Calculated properties

Si–O bond-breaking reaction of the SiO₂ model cluster Si(OH)₃-OSi(OH)₃ with HO₂⁻ (O–O bond retained) in water, 3 extra explicit H2O, [etchant] = 1 M, associative pathway by ωB97M-V/SMD//B3LYP-D4 (remark: this method missed its lab check) -> gas-phase electronic contribution to ΔG‡ at 25 °C 52.8 kJ mol⁻¹, continuum solvation correction ΔΔG_solv to the free-energy barrier at 25 °C 1.5 kJ mol⁻¹, zero-point component ΔE_ZPE of the Gibbs activation energy at 25 °C 1.0 kJ mol⁻¹, ΔH‡_thermal (25 °C, excl. ZPE) -2.7 kJ mol⁻¹, activation entropy term −TΔS‡ at 25 °C 6.1 kJ mol⁻¹
hydroxylated α-cristobalite SiO₂(101) (single silanols, 4.9 OH/nm²), C atom (in C8H23HfN4; bonded to 2 H, N and C; one of 2 alike) of the adsorbed product of the step O-Hf(NEtMe)3* + Me2NNH2 → O-Hf(NEtMe)2(NHNMe2)* + HNEtMe (earlier: Hf(NEtMe)4 binds at O-H and loses NEtMe as HNEtMe), surface coverage 0.61 nm⁻² by r2SCAN on r2SCAN+rVV10 geometries (remark: the product may have lower forms) -> ground-state partial charge on C from Bader analysis 0.39 e, final-state Bader charge of C, including the core-hole charge -0.74 e, screening electrons gained by the adsorbate with the core hole (Bader count, which overstates charge transfer) 0.07
beta-gallium oxide, Er substituting for Ga (Er_Ga), Ga(oct) site, charge state 0, directional average by PBEsol (partly with r2SCAN force constants) + T-matrix and Boltzmann transport (remark: the same calculation in r2SCAN missed its lab check) -> defect concentration at which κ_latt(300 K) is 10% below its defect-free value 2.3e+19 cm⁻³, defect concentration at which κ_latt(300 K) is 50% below its defect-free value 5.5e+20 cm⁻³
HF attack on a SiF₃-OSiF₃ cluster representing SiO₂ with Si–O bond rupture in aqueous medium, explicit solvation by 3 further H2O, 1 mol dm⁻³ etchant, associative mechanism as an alternative to the lowest route found by LC-ωPBE-D3(BJ)/SMD//B3LYP-D4 (remark: this method missed its lab check; rough, as a constrained structure stands in for a saddle) -> largest free energy barrier at 25 °C measured from the reactants or any preceding minimum 32.0 kJ mol⁻¹
sapphire (alumina), vacancy-Si pair (Vac_Al–Si_Al), charge 0, spin 1, about C1 symmetry, nucleus: Al with 6 O at 1.82 to 2.00 Å, 1.94 Å from the atom with the most spin by DD-PBE0 on HSE06 geometries (remark: the isotropic part lacks core polarization) -> ²⁷Al isotropic hyperfine coupling constant -12.2 MHz, ²⁷Al anisotropic hyperfine constant b (A∥ = a + 2b) 0.67 MHz
zincblende SiGe, Si self-interstitial (Siᵢ), alloy with ordered site occupancy, spin-only moment 0 μ_B at charge state +2, 1 μ_B at charge state +1 by DD-r2SCAN (remark: it has rearranged away from the named sites; one charge is never the lowest (negative U); one vibration describes it poorly; such values missed their lab check) -> S (q = +2, from the q = +1 geometry) 43, effective phonon energy at charge +2, +2/+1 configuration coordinate 21 meV, S (q = +1, from the q = +2 geometry) 2.5, effective phonon energy at charge +1, +2/+1 configuration coordinate 11 meV
cyclo[C(CH2CH3)CH2CH2CHCHCH] adsorbed on Mo(321) by rev-vdW-DF2 (remark: this method missed its lab check on binding energies) -> harmonic Gibbs free energy of adsorption at 10 Pa and 200 °C -1.61 eV, harmonic Gibbs free energy of adsorption at 10 Pa and 300 °C -1.30 eV, harmonic Gibbs free energy of adsorption at 10 Pa and 400 °C -1.01 eV
ZrSiO₄ (zirconium silicate) [I4₁/amd], P substituting for Si (P_Si), lowest-energy configuration for each charge state by DD-r2SCAN (remark: not checked against measurements) -> Ω_rel for q = -1 with EF at the valence-band maximum 5.0 Å^3, relaxation volume ΔV_rel of the -1 charge state, Fermi energy at the conduction band edge 0.7 Å^3, dE_f/dε_∥ ((001) biaxial strain, tension positive, charge state -1, EF = E_VBM) -18 meV/%, rate of change of the formation energy with uniaxial-stress tensile strain along [100], q = -1, Fermi energy at the valence band edge, lowest value over orientations -13 meV/%, max ∂E_form/∂ε for [100] uniaxial stress, tension positive, maximum taken over orientations, charge state q = -1, εF = VBM -4 meV/%